First-principles data

## monoclinic HfO₂, N_O-Liᵢ pair, charge -1, spin 1/2, on the O site with 4 Hf at a mean 2.20 Å, about C1 symmetry, nucleus: O with 4 Hf at 2.10 to 2.27 Å, 2.22 Å from the atom with the most spin
r2SCAN on HSE06 geometries results
remark: this charge is never the stable one; in a test radical the isotropic part was over 25% off the all-electron value
isotropic ¹⁷O hyperfine coupling a: -16.0 MHz
axial ¹⁷O hyperfine coupling b (A∥ = a + 2b): -7.79 MHz

## wurtzite ZnO (P6₃mc), Cu_Zn-Li_Zn pair, charge -1, spin 1/2, about Cs symmetry, nucleus: O with 3 Zn at 1.96 to 1.97 Å and 1 Cu at 2.01 Å, 2.01 Å from the atom with the most spin, mean of 2 alike
DD-PBE0 on HSE06 geometries results
isotropic ¹⁷O hyperfine coupling a: -11.3 MHz
axial ¹⁷O hyperfine coupling b (A∥ = a + 2b): -6.20 MHz
net spin on the atom (in its Voronoi cell): 0.031 electrons

## α-Al2O3 (R-3c), Hf on Al's site next to a vacancy of Al, charge -1, spin 1/2, about C1 symmetry, nucleus: O with 4 Al at 1.86 to 2.02 Å, 2.5 Å from the atom with the most spin
DD-PBE0 on HSE06 geometries results
isotropic ¹⁷O hyperfine coupling a: -16.9 MHz
axial ¹⁷O hyperfine coupling b (A∥ = a + 2b): -15.6 MHz
net spin on the atom (in its Voronoi cell): 0.085 electrons

## rock-salt MgO, Hf_Mg defect, charge 0, spin 1, about C2h symmetry, nucleus: O with 6 Mg at 2.07 to 2.11 Å, 4.74 Å from the atom with the most spin, mean of 4 alike
r2SCAN on HSE06 geometries results
remark: in a test radical the isotropic part was over 25% off the all-electron value
isotropic ¹⁷O hyperfine coupling a: -6.01 MHz
axial ¹⁷O hyperfine coupling b (A∥ = a + 2b): -0.14 MHz